Within r2SCAN+rVV10 with HSE06 band edges, Re at the Mo position in molybdenum ditelluride (MoTe2) (#187) (Wyckoff site 2h, x = 1/3, y = 2/3, z = 0.32) is found to have a zero phonon line (hole capture at charge 0) of 0.84 eV, a relaxation energy (hole capture at charge 0) of 0.25 eV, a mean phonon energy (hole capture at charge 0) of 14 meV, a lower bound on the Huang Rhys factor (hole capture at charge 0) of 17.4, a classical barrier to nonradiative capture (hole capture at charge 0) of 0.36 eV and an emission peak if radiative (hole capture at charge 0) of 0.59 eV.
A defect pair of N at the Se position and H at an interstitial site in 2H-tungsten diselenide was studied in HSE06 hybrid DFT, where its binding energy (positive if they attract) (N_Se(-1) + H_i(+1) → N_Se–H_i(0)) equals 2.26 eV.
Within r2SCAN with HSE06 band edges, interstitial O in Zn2MgO3 (#44) (in the growth environment that most promotes this defect) is found to have a formation energy with Fermi level in mid gap of 3.06 eV.
Cl_i diffusion in rutile titania (charge state -1) was studied in RPA+ on r2SCAN's orbitals (remark: r2SCAN's barrier changed by +0.42 eV from the smaller supercell to the larger, so it may not be converged in the cell's size; In r2SCAN another form that isn't compact lies up to 0.5 eV below the one that the barrier counts from; this method missed its lab check), where its migration barrier (in all three dimensions) equals 1.46 eV.
Within r2SCAN meta-GGA, the (113) surface of rorisite (CaClF) (P4/nmm) (ending in Cl over Ca, from the bulk band edges) is found to have an electron affinity of 1.10 eV.
Within r2SCAN+rVV10, the neutral Sb vacancy in chalcopyrite GaInSb2 (antimony-rich environment) is found to have a formation energy of 2.86 eV.
Within r2SCAN with HSE06 band edges, Cu at an interstitial site in W2O11P2 (#62) (remark: further charges may be stable) is found to have a transition level above valence band (+2/+1) of 2.02 eV, a transition level below conduction band (+2/+1) of 1.94 eV, a transition level above valence band (+1/0) of 3.87 eV and a transition level below conduction band (+1/0) of 0.08 eV.
The (001) facet of Al2Ag3Ba (#63) (terminated by BaAg3 over 2 Al) was studied in r2SCAN meta-GGA, where its work function equals 3.00 eV.